Calculated properties

According to PBE0-D3(BJ), the gas-phase reaction Cd(OEt)2 → Cd(OH)(OEt) + C2H4 (remark: not checked against measurements) has a reaction enthalpy at 298 K of 65.0 kJ/mol and a reaction entropy at 298 K and 1 bar of 168 J/(mol K). At the HSE06 hybrid DFT level, a carbon interstitial in monoclinic hafnium oxide (space group P2₁/c) (charge-state-specific ground-state geometry) (remark: the supercell may bias an open shell's anisotropy; not checked against measurements) shows a transition level above the valence band top at a hydrostatic volume change of -1.5% (+2/+1) of 3.538 eV, a transition level above the valence band top at a hydrostatic volume change of +1.5% (+2/+1) of 3.618 eV, a transition level above the valence band top at -2% biaxial strain in the (001) plane (+2/+1) of 3.602 eV, a transition level above the valence band top at +2% biaxial strain in the (001) plane (+2/+1) of 3.611 eV, a transition level above the valence band top at -1% strain under uniaxial stress along [100] (+2/+1) of 3.581 eV and a transition level above the valence band top at +1% strain under uniaxial stress along [100] (+2/+1) of 3.558 eV. According to r²SCAN with HSE06 band edges, a fluorine interstitial in cubic boron phosphide (remark: a lower state may be missing) has a highest stable charge of 1 e and a lowest stable charge of -1 e. According to B2GP-PLYP-D3(BJ)//ωB97X-D3(BJ), gaseous Ni(EtCp)⁺ (triplet, cation of: (ethylcyclopentadienyl)nickel) (remark: the singlet is spin-contaminated, so the true gap is probably about twice this; a ground state's spin is unsure) has an electronic energy of the singlet relative to the triplet of -0.13 eV. According to HSE06 hybrid DFT, Al on Ga's site with added H near the interface of amorphous HfO2 on amorphous InGa3Zn2O8 (3.0 Å into the amorphous InGa3Zn2O8 from interface 1) (remark: one site in one model; shallow levels aren't counted) has a stable charge across the gap of amorphous InGa3Zn2O8 of 1 e. At the RPBE//rev-vdW-DF2 level, an adlayer of SiH3 on Si-terminated TiSi(210) (axes b < c < a) (0.97 nm² cell) (remark: not checked against measurements) shows a mean formation energy per adsorbate (8.2 per nm², against SiH4(g) and H2(g)) of 0.23 eV. At the HSE06 on r²SCAN geometries level, an O atom (bonded to 2 In and 1 Ga; 3.81 Å from the defect) at an O vacancy (charge +2; the missing O was bonded to 2 In and 2 Ga; nearest metals In at 2.2 Å, Ga at 2.4 Å, In at 2.5 Å, Ga at 2.6 Å and Ga at 3.4 Å) in non-crystalline In-Ga oxide of metal composition In:Ga = 3:1 (remark: such values missed their lab check; a learned potential made the glass; includes a lasting rearrangement of the glass) shows a quadrupole coupling C_Q of ¹⁷O of 4.74 MHz. At the r²SCAN+rVV10 level, hexafluorobutadiene adsorbed on a free monolayer of MoS2, with one top S in 16 missing (adsorbed without dissociation, 0.72/nm²) shows a deformation energy of the surface of 0.00 eV, a deformation energy of the adsorbate of 0.00 eV, an interaction energy of the deformed adsorbate and surface of -0.48 eV and a nonlocal dispersion term of the adsorption energy of -0.35 eV. At the PBEsol + Boltzmann transport level, CsCl-type RhAl(110) with 8.0 C atoms per nm², deposited at random and annealed (mean of 2 samples, 100 Å² surface cell) (remark: the same calculation in r2SCAN missed its lab check on pure metals; a wider cell would probably scatter more) shows a diffuseness 1 - p of electron scattering (share of drift momentum lost, 0 if specular) of 0.672, an added resistivity times thickness per surface of a thick film (averaged over current directions) of 18.61 μΩ cm nm, an added resistivity times thickness per surface of a thick film (current along [001]) of 23.45 μΩ cm nm and an added resistivity times thickness per surface of a thick film (current along [1-10]) of 13.75 μΩ cm nm. At the scalar-relativistic r²SCAN level, the lithium–indium neutral-atom pair in isolation (most stable electronic state found) shows a highest occupied orbital energy (0.1 Å apart) of -5.87 eV, a highest occupied orbital energy (0.125 Å apart) of -5.93 eV, a highest occupied orbital energy (0.15 Å apart) of -5.94 eV, a highest occupied orbital energy (0.2 Å apart) of -6.08 eV, a highest occupied orbital energy (0.25 Å apart) of -5.95 eV and a highest occupied orbital energy (0.3 Å apart) of -5.68 eV. At the PBEsol + Boltzmann transport with a constant mean free path level, ZnBaGe (space group P6₃/mmc) (after r2SCAN structural relaxation) (remark: not checked against measurements) shows a transverse orbital magnetoresistance Δρ/ρ (averaged over three axes, with field times mean free path at 100 T nm) of 1.5 %, a transverse orbital magnetoresistance Δρ/ρ (averaged over three axes, with field times mean free path at 1000 T nm) of 56 %, a longitudinal orbital magnetoresistance Δρ/ρ (averaged over three axes, with field times mean free path at 100 T nm) of 0.16 % and a longitudinal orbital magnetoresistance Δρ/ρ (averaged over three axes, with field times mean free path at 1000 T nm) of 4.3 %. At the r2SCAN meta-GGA level, F trapped at a vacancy of Pd in Pd2Si (space group P-62m) (the lowest of the inequivalent Pd sites, F next to 1 Si, including the vacancy's formation, F taken from HF with release of H2, removed Pd referred to the pure element) (remark: not checked against measurements) shows a solution energy (without zero-point energy) of 2.17 eV and a solution energy (with zero-point energy) of 2.11 eV. According to ωB97M-V//ωB97X-D3(BJ), the gas-phase reaction HfCl(NH₂)₃⁻ → HfCl(NH₂)₂⁻ + NH₂ (remark: not checked against measurements; the ion is at best metastable; a dipole-bound anion wouldn't show in this basis) has a dissociation energy at 0 K of 3.73 eV. At the r²SCAN-D4//ωB97X-D3(BJ) level, the gas-phase dissociative electron attachment e⁻ + SiMe2(OSiMe3) → SiMe(OSiMe3) + CH3⁻ (remark: not checked against measurements) shows a thermochemical threshold energy at 0 K of 2.55 eV. According to r²SCAN+SOC + Boltzmann transport with a constant mean free path, primitive tetragonal Rh₄YB₄ (after r2SCAN structural relaxation) (remark: the same calculation in r2SCAN missed its lab check) has an ordinary weak-field Hall coefficient at 295 K (negative if electron-like) (field along a) of 0.067 ×10⁻¹⁰ m³/C, an ordinary weak-field Hall coefficient at 295 K (negative if electron-like) (field along c) of -3.49 ×10⁻¹⁰ m³/C and an ordinary weak-field Hall coefficient at 295 K (negative if electron-like) (averaged over directions) of -1.12 ×10⁻¹⁰ m³/C. According to r²SCAN ΔSCF on r²SCAN+rVV10 geometries, a C atom (in C2H5; bonded to 2 H and C, and to Si of the surface) of reacted GaEt3 (split into C4H10Ga (on O) and C2H5 (on Si)) on dehydrated amorphous SiO₂ surface exposing strained silicon atoms and bearing 1.4 free OH groups per square nanometer (adsorbed at a surface density of 0.69 × 10¹⁴ per cm²) (remark: not checked against measurements; one small patch, and a learned potential made the glass; the surface is metastable, as it has a lower form; other products may be lower) has a core-level C 1s binding-energy shift (relative to C bonded to 2 H, C and Ga in gaseous GaEt3) of 0.84 eV, an initial-state part of the C 1s shift (relative to C bonded to 2 H, C and Ga in gaseous GaEt3) of 1.14 eV and a final-state (screening) part of the C 1s shift (relative to C bonded to 2 H, C and Ga in gaseous GaEt3) of -0.30 eV.